Compound	System	Functional	Remark	Electronic energy of reaction [eV]	Reaction Gibbs energy at 200 °C with all gaseous species at partial pressures of 1 bar [eV]	Reaction Gibbs energy at 300 °C with all gaseous species at partial pressures of 1 bar [eV]	Reaction Gibbs energy at 400 °C with all gaseous species at partial pressures of 1 bar [eV]
the reaction Ru(cymene)(chd)(g) + 2 CH3CH(CH3)OH(g) → Ru(s) + C6H6(g) + 2 CH3C(CH3)O(g) + 5 C2H4(g)	chd: 1,3-cyclohexadiene, cymene: p-cymene	optB88-vdW//rev-vdW-DF2	this method missed its lab check, putting depositions too far uphill	3.41	-1.26	-2.13	-2.98
reaction Rh(acac)(CO)2(g) + 5/2 H2(g) → Rh(s) + 4 CO(g) + 3 CH4(g)	acac: acetylacetonate	rev-vdW-DF2	this method missed its lab check, putting depositions too far uphill	1.28	-1.34	-1.89	-2.42
conversion of one MoCl<sub>4</sub>(g) with 2 CH<sub>3</sub>CH<sub>2</sub>OH(g) to Mo(s), releasing 2 CH<sub>3</sub>CHO(g) and 4 HCl(g)	-	r2SCAN+rVV10//rev-vdW-DF2	this method missed its lab check, putting depositions too far uphill	2.89	0.50	0.11	-0.29